monoclinic aluminium chloride (C2/m) by HSE06@PBE → calculated bandgap energy 6.59 eV
tetragonal Ge1 Mo1 Si1 (I4mm), Sn$_{Si}$, 1 in 9 by GGA-PBEsol → DOS within ~0.4 eV of E$_{F}$ 0.192 states/eV per atom
monoclinic Al2 As5 Ga2 In1 (Cm), (0 1 0) slab, 6.2 Å film by GGA-PBE → VBM depth below vacuum 5.15 eV
thenardite (Na2SO4) (Fddd), Pt substituting for Na, 1 in 8 by MS2 (remark: doubtful: it includes the strain energy of another functional's geometry) → substitution energy 6.71 eV
orthorhombic Al3 Ni1 Ru2 (Cmmm), (1 0 0) slab, 6.2 Å film by GGA-PBEsol → surface formation energy 2.49 J/m^2
trigonal Al1 As3 In2 (P3m1), (11-20) slab, 8.5 Å film by HSE06 hybrid DFT → CBM depth below vacuum 3.78 eV
PbSiGe2 (Pmn21) by GGA-PBE → DOS within ~0.2 eV of E$_{F}$ 0.102 states/eV per atom
Ti7CN6 (R-3m) by optB86b-vdW → DOS within ~0.4 eV of E$_{F}$ 0.385 states/eV per atom
orthorhombic Ge1 O6 Si2 (C222) by HSE06 hybrid DFT (remark: doubtful: it includes the strain energy of another functional's geometry) → energy relative to the composition-weighted average of SiO$_{2}$ and GeO$_{2}$ in their P6222 forms 1.917 meV atom⁻¹
cubic magnesium antimonide (Pn-3m) by GGA-PBEsol (remark: doubtful) → hole effective mass (harmonic mean over directions) 0.334 m₀ [experiment: Mg3Sb2 (P-3m1): hole mass 0.57 m_e (approximate)]
orthorhombic Si5 Sn1 (Imm2), (0 1 0) slab, 17.8 Å film, hydrogen-capped by PW91 → VBM depth below vacuum 4.34 eV
Cu2SnS3 (Cc), (010) surface, 11.4 Å film by HSE06 hybrid DFT → CBM depth below vacuum 4.66 eV
rhombohedral Ge1 Sb2 Se1 Te3 (R3m) by rev-vdW-DF2 (remark: doubtful: the gap is so narrow that the bands may be inverted) → electron band mass 0.14 m₀
LaY3Al4O12 (Im-3m) by mBJ → hole effective mass (harmonic mean over directions) 0.890 m₀
2H-SnS2 (P-3m1), Sb substituting for Sn, 1 in 9 by DFT-LDA → calculated highest occupied to lowest unoccupied eigenvalue gap 0.000 eV
monoclinic Al5 Cu3 Ni2 (Cm), Co$_{Ni}$ (12-fold site), 16.7% Co by GGA-PBEsol → DOS within ~0.4 eV of E$_{F}$ 0.324 states/eV per atom
WMoO6 (P4mm), neutral O vacancy (next to 1 W), 32-atom cell by optB88-vdW (remark: doubtful) → total magnetization of the cell 0.430 μ_B, maximum local spin moment 0.051 μ_B
rhombohedral Al1 Ga1 In2 O6 (R3) by HSE06@PBE → calculated bandgap energy 3.76 eV
cubic aluminum arsenide by GGA-PBE → bulk modulus B 67 GPa [experiment: bulk modulus 77 GPa (zincblende)]
trigonal C2 Hf1 Si1 (P3m1), P$_{C}$ (next to 1 Si), 1 in 16 by r2SCAN meta-GGA → substitution energy 1.99 eV
CsOs2O6 (Fd-3m), neutral Os vacancy, 36-atom cell by GGA-PBEsol (remark: doubtful: the average over energy may be far from the value at the Fermi level itself, and can even change the other way) → DOS within ~0.4 eV of E$_{F}$ 0.492 states/eV per atom
orthorhombic In2 N3 Y1 (Immm), (0 1 0) slab, 7.2 Å film by GGA-PBEsol → mean distance to the closest neighbouring atom 2.312 Å, film thickness (nucleus to nucleus) 4.811 Å, minimum atomic pair distance r$_{min}$ 2.293 Å
GeS, sheet by HSE06@PBE → CBM depth below vacuum 3.07 eV
monoclinic antimony sulfide (C2/m), neutral V$_{Sb}$ (5-fold site), 30-atom cell, Sb-rich by SevenNet-0 (machine-learned potential) (remark: doubtful: it includes the strain energy of another functional's geometry) → formation enthalpy 0.98 eV
hcp Mg (P63/mmc), neutral H interstitial, 36-atom cell, from the pure elements by r2SCAN meta-GGA → formation enthalpy 0.10 eV
orthorhombic Br1 Cl4 I1 Li6 (Cmmm) by PBEsol+D3(BJ) → calculated bandgap energy 5.21 eV
monoclinic Ta1 V4 (C2/m), (1 1 0) slab, 8.1 Å film by GGA-PBE → surface formation energy 2.45 J/m^2
trigonal Al1 As3 Ga1 In1 (P3m1) by GGA-PBEsol → arithmetic mean of the Voigt and Reuss shear moduli 34.34 GPa, Hill-averaged Young's modulus 87.47 GPa, stiffness matrix element C11 115.9 GPa, stiffness matrix element C12 41.53 GPa, stiffness matrix element C13 34.36 GPa
rhombohedral ordered AlAs$_{0.5}$Sb$_{0.5}$ (R3m) by GGA-PBE → calculated bandgap energy 0.36 eV
rhombohedral ordered Cd$_{0.5}$Zn$_{0.5}$S (R3m), (11-20) slab, 4.0 Å film by WC → VBM depth below vacuum 6.02 eV
AlB2-type magnesium diboride (P6/mmm), (11-20) slab, 10.6 Å film by DFT-LDA → surface formation energy 2.79 J/m^2
orthorhombic ordered NiSi$_{0.5}$Ge$_{0.5}$ (Pmc2$_{1}$), (0 1 0) slab, 17.3 Å film by GGA-PBE → DOS within ~0.2 eV of E$_{F}$ 0.441 states/eV per atom